Simulation summary

compound, space group, system, theory, remark, result
Nd-doped polar orthorhombic ZrO2 (Pca2₁) with Nd on 6.25% of cation sites and charge-compensating vacancies on 1.56% of O sites, -, "(001) film, 0% biaxial strain, one Zr30Nd2O63 SQS, lowest-barrier unconstrained switching path found, 32 f.u.", DFT-LDA, not checked against measurements, switching barrier 24.0 meV per formula unit
α-Al2O3, R-3c, "Zn on Al's site next to Zr on Al's site, charge -1, spin 1/2, about C1 symmetry, nucleus: Al with 6 O at 1.81 to 2.00 Å, 3.29 Å from the atom with the most spin", PBEsol on HSE06 geometries, the isotropic part lacks core polarization, isotropic ²⁷Al hyperfine coupling a 16.2 MHz; axial ²⁷Al hyperfine coupling b (A∥ = a + 2b) 0.77 MHz
Y3Al5O12 garnet, -, "iron interstitial, atoms exchanged with reservoirs of the pure elements", HSE06 hybrid DFT, a lower state may be missing; a hybrid suits this metal reservoir poorly; not checked against measurements, formation energy with Fermi level at valence band top (charge 0) 6.88 eV; formation energy with Fermi level at valence band top (charge -1) 12.96 eV
reactant complex of the gas-phase ligand exchange WH2Cp2 + Al(N(CH3)2)3 → WH(N(CH3)2)Cp2 + AlH(N(CH3)2)2, -, spin singlet, PW6B95-D3(BJ)//ωB97X-D3(BJ), not checked against measurements, enthalpy at 298 K relative to the separated reactants -66.5 kJ/mol
non-crystalline In–Ga–Zn oxide with [In]:[Ga]:[Zn] = 2:1:3, -, "Zn atom (bonded to 4 O; 3.26 Å from the defect) at an O vacancy holding one H (charge -1; as H on metal; the missing O was bonded to 1 In and 2 Zn; nearest metals Zn at 1.2 Å, In at 1.8 Å, Zn at 2.0 Å, Zn at 3.2 Å and Zn at 3.3 Å)", r2SCAN meta-GGA, "not checked against measurements; a learned potential made the glass; it may ionize in a larger cell; metals trap two of the electrons, and in HSE06 such forms are almost never as stable as charge +1; without the cell's charged background, about 0.2 eV higher per unit of positive charge; with the core hole its sign may differ", initial-state Zn 1s binding-energy shift (relative to its element's mean in the defect-free film) 0.27 eV; initial-state Zn 1s binding-energy shift (relative to the same atom without the defect) -0.04 eV
Re_n (n = 5) on bare rutile-phase TiO2(110), -, most stable horizontal arrangement, r²SCAN+rVV10, depends on the slab's thickness, shortest Re-Re distance within the cluster 2.30 Å; shortest distance to a surface O atom 1.91 Å; net Bader charge on the cluster 2.28 e; net Hirshfeld spin moment on the cluster 0.9 μB; adhesion energy against the free cluster frozen in this shape (positive if bound) 9.61 eV
"4H-SiC(0001), with one OH on each top Si atom", -, "reaction O-H* + ZnEt2 → O-ZnEt* + C2H6 (first ligand exchange), 0.98 nm² cell", transition-state theory on HSE06-D3(BJ)//r²SCAN+rVV10, r2SCAN+rVV10 missed its lab check on barriers; on the hexagonally stacked one of this polytype's two terraces, "log10 of the rate constant of crossing the barrier in s⁻¹ (from the adsorbed state, 100 °C) 6.1; log10 of the rate constant of crossing the barrier in s⁻¹ (from the adsorbed state, 200 °C) 7.4; log10 of the rate constant of crossing the barrier in s⁻¹ (from the adsorbed state, 300 °C) 8.3; log10 of the rate constant of crossing the barrier in s⁻¹ (from the adsorbed state, 400 °C) 8.8"
non-crystalline In–Ga–Zn oxide with [In]:[Ga]:[Zn] = 1:1:2, -, "O atom (bonded to 1 Ga and 3 Zn; 2.93 Å from the defect) at an O vacancy holding one H (charge +1; as H on metal; the missing O was bonded to 1 Ga and 3 Zn; nearest metals Zn at 1.8 Å, Zn at 1.8 Å, Zn at 2.2 Å, Ga at 2.7 Å and Zn at 3.3 Å)", r2SCAN meta-GGA, such values missed their lab check; a learned potential made the glass, quadrupole coupling C_Q of ¹⁷O -2.22 MHz; field-gradient asymmetry η 0.60
"SiH2Cl2* dissociation to SiH2Cl* + Cl* on the Ni/Si termination of NiSi(111), EtCp-precovered at 1.9 nm⁻²", -, A = 1.54 nm², optB88-vdW//rev-vdW-DF2, not checked against measurements; an adsorbed state may be short-lived, reaction energy (each species adsorbed separately) -1.39 eV
interstitial O near the interface of SiO2 on the polar faces of GaN, -, "0.2 Å into the GaN from interface 1, the Ga face, (0001), of GaN against SiO2, bonded to 2 Ga + 1 N at charge +2, bonded to 3 Ga at charge -2", HSE06 hybrid DFT, one site in one model; this method missed its lab check, effective correlation energy U (charge +1) 0.90 eV; effective correlation energy U (charge 0) 1.90 eV; effective correlation energy U (charge -1) -0.32 eV
Si vacancy near the Al2O3/Si(001) interface, -, "8.6 Å into the Si from interface 2, the lower (001) face of Si against Al2O3, at a site bonded to 4 Si, Fermi level at the VBM of Si, against Si", HISS, one site in one model; a broken-symmetry spin state; not checked against measurements, formation energy (charge 0) 4.61 eV
"freestanding (001)-oriented Hf0.5Zr0.5O2 thin film 6 cation layers thick, cut from the ferroelectric orthorhombic Pca2_1 phase", -, "polar axis c, Hf and Zr in alternate planes, 1×2 cell, with 2 × (OH⁻ added on the positive face and H⁺ added on the negative face), doped with 1 N for O and 1 F for O per 53 Å² cell, dopants in the middle layers", LDA on r²SCAN+rVV10 geometries, not checked against measurements, solution energy (taking up HF and NH3 and giving off H2O) 1.735 eV per N
bimolecular gas-phase exchange PtCl2(CO)2 + Ga(CH3)3 → Pt(CH3)Cl(CO)2 + Ga(CH3)2Cl, -, -, ωB97M-V//ωB97X-D3(BJ), not checked against measurements, reaction enthalpy at 298 K -87.6 kJ/mol; Gibbs energy of reaction at 100 °C and 1 bar -91.2 kJ/mol; Gibbs energy of reaction at 200 °C and 1 bar -92.2 kJ/mol; Gibbs energy of reaction at 300 °C and 1 bar -93.2 kJ/mol; Gibbs energy of reaction at 400 °C and 1 bar -94.2 kJ/mol
reaction IrO(MeCp)* → Ir(MeCp)* + O* on Ir(211), -, -, harmonic transition-state theory on optB88-vdW//rev-vdW-DF2, "the same calculation in rev-vdW-DF2 missed its lab check on barriers; an adsorbate's ring lies on the surface, and has nearly left its metal", log10 of the forward rate constant in s⁻¹ (200 °C) 9.2; log10 of the forward rate constant in s⁻¹ (300 °C) 9.9; log10 of the forward rate constant in s⁻¹ (400 °C) 10.3
TaN, Fm-3m, "free-standing 0.74 nm diameter [100] nanowire, 18 atoms per repeat, as Ta9N9", r2SCAN meta-GGA, -, density of states at the Fermi level 0.216 states/(eV atom)
solid Pt(C10H5F7NO)2 (C10H5F7NO has SMILES [O-]C(=Cc1ccccn1)C(F)(F)C(F)(F)C(F)(F)F), -, "molecular solid, P21/c, 2 f.u. per primitive cell, assumed isostructural with the palladium analogue", r²SCAN-D4//rev-vdW-DF2, the same calculation in rev-vdW-DF2 missed its lab check on differences between like compounds, sublimation enthalpy at 298 K 153.4 kJ/mol
amorphous In-Ga oxide (In:Ga = 1:2), -, "Ga atom (bonded to 6 O; to 4 O without the defect; 2.92 Å from the defect) at interstitial H (charge +1; as a hydroxyl; nearest metals Ga at 2.3 Å, Ga at 2.7 Å, In at 2.7 Å, Ga at 2.8 Å and Ga at 2.9 Å)", LAK on r²SCAN geometries, such values missed their lab check; a learned potential made the glass; includes a lasting rearrangement of the glass, quadrupole coupling C_Q of ⁷¹Ga -11.5 MHz
a (111) superlattice of perovskite BaTiO3 and BaSnO3, -, "3 and 1 cation planes in turn, stress-free, space group R-3m, pseudocubic axes a ≤ b ≤ c, single domain at 0 K and fixed strain", DFT-LDA, the same calculation in r2SCAN+rVV10 missed its lab check; functionals disagree on whether it's polar, mean static permittivity 640; static permittivity normal to the layers 80.7; static permittivity along a 640; static permittivity along b 640; static permittivity along c 640
amorphous In-Ga-Zn oxide (In:Ga:Zn = 2:1:2), -, "Zn atom (bonded to 4 O at 1.91 to 2.00 Å), defect-free, quenched sample 7", LAK on r²SCAN geometries, such values missed their lab check; a learned potential made the glass, quadrupole coupling C_Q of ⁶⁷Zn 10.5 MHz
alpha-gallium mononitride, -, "defect pair of a beryllium interstitial and manganese replacing gallium, charge +1, Cs symmetry, local vibrational mode: the 2nd highest of 7", HSE06 at r²SCAN's lattice, -, harmonic wavenumber 799 cm-1
polar orthorhombic (Pca21) ZrO2 with Ga on 6.25% of the cation sites and compensating vacancies on 1.56% of the O sites, -, "clamped to the polar phase's (111) plane at 0% biaxial strain, in its own lowest orientation, one quasi-random Zr30Ga2O63 cell", r²SCAN+rVV10, not checked against measurements, theoretical band gap (counting any defect levels) 4.03 eV
amorphous Ga-Zn oxide (Ga:Zn = 5:1), -, "O atom (neighbours Ga at 1.86 Å (which has 4 O), Ga at 1.89 Å (4 O), Zn at 1.99 Å (4 O); 2.47 Å from the defect) at an O vacancy (charge +2; the missing O was bonded to 2 Ga and 1 Zn; nearest metals Zn at 2.1 Å, Ga at 2.4 Å, Ga at 2.6 Å, Ga at 2.9 Å and Ga at 3.2 Å), 1 eV broadening, energy scale calibrated to ZnO's measured peak", r²SCAN with a full core hole, not checked against measurements; a learned potential made the glass, peak cross-section of the O K-edge absorption (1st of 3 peaks) 1.51 Mb; peak cross-section of the O K-edge absorption (2nd of 3 peaks) 0.54 Mb; peak cross-section of the O K-edge absorption (3rd of 3 peaks) 0.43 Mb
Re6 cluster adsorbed on monolayer MoSe2, -, "most stable structure located, not reacted with the substrate", DFT (PBEsol), the same calculation in r2SCAN+rVV10 missed its lab check; rests on an intact structure that is metastable against reacting with the surface, binding energy per atom against isolated adatoms (positive if bound) 3.61 eV; energy to detach one atom as an isolated adatom 5.26 eV; energy to split into adsorbed clusters of 4 and 2 atoms 6.40 eV; energy to split into adsorbed clusters of 3 and 3 atoms 6.60 eV
H2* → 2 H* on hfac-precovered Rh(111) (1.9 hfac nm⁻²), -, "1.57 nm² cell, hfac: hexafluoroacetylacetonate", harmonic transition-state theory on rev-vdW-DF2, this method missed its lab check on clean surfaces' barriers, "log10 of the backward rate constant in s⁻¹ (300 °C, per site at unit coverages) 9.3; log10 of the reaction probability per collision from the gas (300 °C, if the layer doesn't block it) 0.0"
α-quartz SiO2(0001) with 9.7 geminal silanols per nm², -, "etch step (*O)SiCl3 + HCl(g) + H2O(g) → *OH + H2O(g) + SiCl4(g) (HCl breaking the last Si-O back bond, with H2O as the proton's relay; once the site has reacted with 1 HCl), 1.44 nm² cell", transition-state theory on r²SCAN+rVV10, this method missed its lab check on barriers; a higher saddle may lie on the way; a proton is already shared or passed in the adsorbed state, "log10 of the rate constant of crossing the barrier in s⁻¹ (from the adsorbed state, 25 °C) -7.3; log10 of the rate constant of crossing the barrier in s⁻¹ (from the adsorbed state, 250 °C) 1.9; log10 of the rate constant of crossing the barrier in s⁻¹ (from the adsorbed state, 600 °C) 6.9"
"Si(100)-(2×1), with one H on each dimer atom", -, "band of the twist of CH2 bonded to two C (mixed with the rock of CH3 bonded to C; one mode per cell) at the reacting site after the step Si-H* + Ru(EtCp)(dmpd) → Si-Ru(EtCp)* + Hdmpd (dmpd = 2,4-dimethylpentadienyl), 1.2 nm² cell", DFT (PBEsol), not checked against measurements; the product may have lower forms, "infrared intensity (per cell, field normal to the surface) 2.4 km/mol"
amorphous In-Ga mixed oxide with a molar In-to-Ga ratio of 1:5, -, "O atom (bonded to 3 Ga; 3.37 Å from the defect) at interstitial H (charge +1; as a hydroxyl; nearest metals Ga at 2.4 Å, Ga at 2.5 Å, Ga at 2.6 Å, Ga at 3.0 Å and Ga at 3.4 Å)", LAK on r²SCAN geometries, such values missed their lab check; a learned potential made the glass, quadrupole coupling C_Q of ¹⁷O 4.16 MHz
HfO2, Pca21, "Al on Hf's site next to F on O's site, charge +1, spin 1/2, on the O site with 3 Hf at a mean 2.10 Å, about C1 symmetry, nucleus: Hf with 7 O at 2.01 to 2.30 Å, 2.3 Å from the atom with the most spin", r²SCAN on HSE06 geometries, "a lower, rearranged state exists; the electron may be partly the host's own", net spin on the atom (in its Voronoi cell) -0.007 electrons
CuAu-I ordered InGaAs2, -, "bromine diffusing interstitially, an ordered alloy, path: the lowest for long-range travel within one plane, charge +1", r2SCAN meta-GGA, a rival form or path lies close; not checked against measurements, migration barrier at a hydrostatic volume change of -1.5% 1.240 eV; migration barrier at a hydrostatic volume change of +1.5% 1.186 eV; migration barrier at -2% biaxial strain in the (001) plane 1.356 eV; migration barrier at +2% biaxial strain in the (001) plane 1.073 eV; migration barrier at -1% strain under uniaxial stress along [100] of the tetragonal cell in the most favourable orientation 1.245 eV; migration barrier at +1% strain under uniaxial stress along [100] of the tetragonal cell in the most favourable orientation 1.180 eV
cubic gallium monoarsenide, -, "defect pair of silicon replacing gallium and copper replacing gallium, charge -1, Cs symmetry, local vibrational mode: the highest of 3", PBEsol at r²SCAN's lattice, -, "harmonic wavenumber (64-site cell, one k-point) 368 cm-1"
AlN(10-10) fully covered with Al–NH2 and N–H groups (one adsorbate per top-layer Al or N), -, "band of the bend of NH bonded to Al and Hf (mixed with the antisymmetric Hf-N stretch of NH2 bonded to Hf; the lower in wavenumber of 2 such; one mode per cell) at the reacting site after the step N-H* + N-Hf(NH2)3* → (N)2Hf(NH2)2* + NH3 (earlier: HfCl4 binds at N-H and loses Cl as HCl, then NH3 replaces the grafted group's Cl with NH2, releasing HCl (three times)), simulation cell of 0.9 nm²", rev-vdW-DF2, the product may have lower forms, harmonic wavenumber 550 cm-1
amorphous Ga-Zn oxide (Ga:Zn = 1:1), -, "O atom (bonded to 2 Ga and 1 Zn at 1.81 to 1.93 Å), defect-free, quenched sample 8", r²SCAN with semicore states, such values missed their lab check; a learned potential made the glass, quadrupole coupling C_Q of ¹⁷O 5.87 MHz